| Crystal | Symmetry | Method | Result |
|---|---|---|---|
| Ba4ScWReO12 | #160 | r2SCAN | EFG Vzz (Sc) 0.63 ×10²¹ V/m²; Sc quadrupolar asymmetry parameter ηQ 0.00; size of the Sc NMR quadrupolar coupling CQ 3.35 MHz; maximum scandium nuclear quadrupole resonance (NQR) frequency 0.718 MHz; EFG Vzz (W) 8.35 ×10²¹ V/m²; W quadrupolar asymmetry parameter ηQ 0.00 |
| Cs2CeCl4F2 | #12 | r2SCAN+rVV10 | EFG Vzz (Cl) 3.80 ×10²¹ V/m²; Cl quadrupolar asymmetry parameter ηQ 0.67; size of the Cl NMR quadrupolar coupling CQ 7.51 MHz; maximum chlorine nuclear quadrupole resonance (NQR) frequency 4.03 MHz; EFG Vzz (F) 2.51 ×10²¹ V/m²; F quadrupolar asymmetry parameter ηQ 0.46 |
| Y8Ga3Se4S | #166 | r2SCAN | EFG Vzz (Ga) 8.91 ×10²¹ V/m²; Ga quadrupolar asymmetry parameter ηQ 0.58; size of the Ga NMR quadrupolar coupling CQ 36.8 MHz; maximum gallium nuclear quadrupole resonance (NQR) frequency 19.4 MHz; EFG Vzz (S) 2.54 ×10²¹ V/m²; S quadrupolar asymmetry parameter ηQ 0.00 |
| Y3Mg2Ir2PdZn | #38 | r2SCAN | EFG Vzz (Mg) -0.70 ×10²¹ V/m²; Mg quadrupolar asymmetry parameter ηQ 0.25; size of the Mg NMR quadrupolar coupling CQ 3.35 MHz; maximum magnesium nuclear quadrupole resonance (NQR) frequency 0.994 MHz; EFG Vzz (Pd) -5.31 ×10²¹ V/m²; Pd quadrupolar asymmetry parameter ηQ 0.74 |
| K3AgF6 | #14 | r2SCAN | EFG Vzz (Ag) 0.59 ×10²¹ V/m²; Ag quadrupolar asymmetry parameter ηQ 0.62 |
| KCeTiO4 | #129 | r2SCAN+U | EFG Vzz (K) 1.59 ×10²¹ V/m²; K quadrupolar asymmetry parameter ηQ 0.13; size of the K NMR quadrupolar coupling CQ 2.32 MHz; maximum potassium nuclear quadrupole resonance (NQR) frequency 1.16 MHz; EFG Vzz (Ti) 1.11 ×10²¹ V/m²; Ti quadrupolar asymmetry parameter ηQ 0.12 |
| Tl2CaNpS4 | #10 | r2SCAN+rVV10 | EFG Vzz (Ca) 1.06 ×10²¹ V/m²; Ca quadrupolar asymmetry parameter ηQ 0.29; size of the Ca NMR quadrupolar coupling CQ 1.05 MHz; maximum calcium nuclear quadrupole resonance (NQR) frequency 0.223 MHz |
| PtTeICl | P21/m | r2SCAN+rVV10 | EFG Vzz (Te) -23.5 ×10²¹ V/m²; Te quadrupolar asymmetry parameter ηQ 0.12; EFG Vzz (I) 21.0 ×10²¹ V/m²; I quadrupolar asymmetry parameter ηQ 0.13; size of the I NMR quadrupolar coupling CQ 350 MHz; maximum iodine nuclear quadrupole resonance (NQR) frequency 105 MHz |
| TlRe6Se8Cl3 | #2 | r2SCAN | EFG Vzz (Tl) -7.68 ×10²¹ V/m²; Tl quadrupolar asymmetry parameter ηQ 0.40 |
| Sr2MgAg3Ga4 | #115 | r2SCAN | EFG Vzz (Sr) 2.75 ×10²¹ V/m²; Sr quadrupolar asymmetry parameter ηQ 0.19; size of the Sr NMR quadrupolar coupling CQ 20.3 MHz; maximum strontium nuclear quadrupole resonance (NQR) frequency 3.37 MHz; EFG Vzz (Mg) -0.49 ×10²¹ V/m²; Mg quadrupolar asymmetry parameter ηQ 0.00 |
| YbCu2 | #74 | r2SCAN | EFG Vzz (Cu) 2.66 ×10²¹ V/m²; Cu quadrupolar asymmetry parameter ηQ 0.43; size of the Cu NMR quadrupolar coupling CQ 14.2 MHz; maximum copper nuclear quadrupole resonance (NQR) frequency 7.29 MHz |
| BaMgZnIn2 | #119 | r2SCAN | EFG Vzz (Ba) 4.77 ×10²¹ V/m²; Ba quadrupolar asymmetry parameter ηQ 0.00; size of the Ba NMR quadrupolar coupling CQ 27.2 MHz; maximum barium nuclear quadrupole resonance (NQR) frequency 13.6 MHz; EFG Vzz (Mg) -0.74 ×10²¹ V/m²; Mg quadrupolar asymmetry parameter ηQ 0.00 |